{"formula": "gaseous IrCl4", "case": "name: iridium tetrachloride", "xc": "ωB97M-V//ωB97X-D3(BJ)", "electronic energy of the doublet relative to the quartet [eV]": 0.17}
{"formula": "Ruddlesden-Popper phase Sr3Ti2O7", "case": "(001) film at -1% biaxial strain, space group I4/mmm, the ideal Ruddlesden-Popper cell's axes a ≤ b", "xc": "PBEsol on r2SCAN+rVV10 geometries", "remark": "not checked against measurements", "mean Born effective charge of Sr along a [e]": 2.45, "mean Born effective charge of Sr along b [e]": 2.45, "mean Born effective charge of Sr along c [e]": 2.68, "mean Born effective charge of Ti along a [e]": 7.19, "mean Born effective charge of Ti along b [e]": 7.19, "mean Born effective charge of Ti along c [e]": 5.71}
{"formula": "reactant complex of the gas-phase reaction WCl5 + cyclo[NHSiH2NHSiH2] → W(cyclo[NSiH2NHSiH2])Cl4 + HCl", "case": "doublet; second reactant: a molecular model of a silazane ring of two Si; surface modeled: silicon nitride", "xc": "PBE0-D3(BJ)//ωB97X-D3(BJ)", "remark": "not checked against measurements; a structure keeps a stray imaginary mode; strong spin-orbit coupling is left out", "enthalpy at 298 K relative to the separated reactants [kJ/mol]": -104.9}
{"formula": "adsorbate-free Si(001)-2×1 with one Sn atom on the nearest crystallographically similar top site not bonded to the site", "case": "reaction GeH4(g) → GeH3* + H* (dissociative adsorption) at the two atoms of one dimer (bare Si and bare Si), 2.36 nm² cell", "xc": "r2SCAN+rVV10", "zero-point correction to the activation barrier (from the adsorbed state) [eV]": -0.03, "zero-point correction to the transition-state energy (relative to the separated reactants) [eV]": 0.00, "zero-point correction to the adsorption energy before reaction [eV]": 0.03, "zero-point correction to the reaction energy (from the separated reactants to the product) [eV]": 0.06}
{"formula": "polar orthorhombic (Pca21) ZrO2 with Mn on 3.12% of the cation sites and compensating vacancies on 1.56% of the O sites", "case": "stress-free, one quasi-random Zr31MnO63 cell", "xc": "DFT-HSE06", "remark": "not checked against measurements", "computed band gap (counting any defect levels) [eV]": 3.74}
{"formula": "vacuum-separated ZrO2 (110) slab containing 16 cation planes and constructed from the non-centrosymmetric orthorhombic structure (space group Pca2_1)", "case": "polar axis c, bare", "xc": "r2SCAN+rVV10", "remark": "not checked against measurements; the k-mesh can miss a band edge", "ionisation energy (mean of both faces) [eV]": 5.82, "electron affinity (mean of both faces) [eV]": 1.85, "computed band gap (counting any surface states) [eV]": 3.97}
{"formula": "tetragonal (P42/nmc) phase of ZrO2 doped with Ba on 3.12% of cation sites, with 1.56% of the O sites vacant for charge compensation", "case": "clamped to the polar phase's (111) plane at -3% biaxial strain, in its own lowest orientation, one quasi-random Zr31BaO63 cell", "xc": "DFT-PBEsol", "remark": "not checked against measurements; the tetragonal cell is distorted, and is tetragonal only on average", "shortest edge of the pseudocubic cell [Å]": 5.128, "middle edge of the pseudocubic cell [Å]": 5.135, "longest edge of the pseudocubic cell [Å]": 5.274}
{"formula": "Ni(acac)2 adsorbed on Al/Ni-terminated NiAl(110) precovered with 1.8 acac per nm²", "case": "1.64 nm² cell, acac: acetylacetonate", "xc": "rev-vdW-DF2", "shortest bond from adsorbate Ni to surface Ni [Å]": 2.57, "shortest bond from adsorbate Ni to surface Al [Å]": 2.72, "shortest bond from adsorbate O to surface Al [Å]": 1.90, "longest C-C bond length within the adsorbate [Å]": 1.52, "longest Ni-O bond length within the adsorbate [Å]": 2.06, "longest C-O bond length within the adsorbate [Å]": 1.31}
{"formula": "underdense amorphous InGaZnO4 of density 5.53 g/cm³", "case": "O atom (bonded to 1 In, 1 Ga and 2 Zn; 3.33 Å from the defect) at interstitial H (charge -1; as a hydroxyl; nearest metals Ga at 2.6 Å, Ga at 2.7 Å, Zn at 2.8 Å, In at 2.9 Å and In at 3.0 Å)", "xc": "HSE06 on r2SCAN geometries", "remark": "such values missed their lab check; a learned potential made the glass; metals trap two of the electrons, and in HSE06 such forms are almost never as stable as charge +1; includes a lasting rearrangement of the glass; the sign means little, as η is near 1", "quadrupole coupling C_Q of ¹⁷O [MHz]": 2.49}
{"formula": "gaseous AlH(CH3)F", "case": "10 Pa in 100 Pa of N2", "xc": "unimolecular rate theory on PBE0-D3(BJ)", "remark": "the same calculation in ωB97M-V missed its lab check on main-group rates", "log10 of an upper bound on the total one-step unimolecular decomposition rate in s⁻¹ (100 °C)": -29.5, "log10 of an upper bound on the total one-step unimolecular decomposition rate in s⁻¹ (200 °C)": -19.8, "log10 of an upper bound on the total one-step unimolecular decomposition rate in s⁻¹ (300 °C)": -13.5, "log10 of an upper bound on the total one-step unimolecular decomposition rate in s⁻¹ (400 °C)": -9.2, "temperature at which an upper bound on the total one-step unimolecular decomposition rate reaches 0.01 s⁻¹ [°C]": 700}
{"formula": "amorphous organosilicate dielectric (SiCOH) averaging 0.67 methyl groups per silicon atom (simulated as Si27C18O45H54)", "case": "reaction Si-CH3 + H2O → Si-OH + CH4 of one molecule with one Si-CH3 bond, at one 1.84 Å bond picked for a low product, with the attacked Si bonded to 3 O and 1 C, and the leaving C to 3 H and 1 Si at angles of 107°, 112° and 113° to the bond", "xc": "rev-vdW-DF2 on r2SCAN+rVV10 geometries", "remark": "not checked against measurements; the glass is a bond-switching model", "energy of the molecule beside the bond before it reacts (relative to the free gas and the empty glass) [eV]": -0.14}
{"formula": "CHCHCHCHCC* → CCHCHCHCC* + H* on the Si-terminated tetragonal WSi2(112) surface", "xc": "harmonic transition-state theory on r2SCAN+rVV10//rev-vdW-DF2", "remark": "the same calculation in rev-vdW-DF2 missed its lab check on barriers; the surface itself rearranges", "log10 of the forward rate constant in s⁻¹ (200 °C)": 1.4, "log10 of the forward rate constant in s⁻¹ (300 °C)": 3.5, "log10 of the forward rate constant in s⁻¹ (400 °C)": 4.9, "log10 of the backward rate constant in s⁻¹ (300 °C, per site at unit coverages)": 0.8}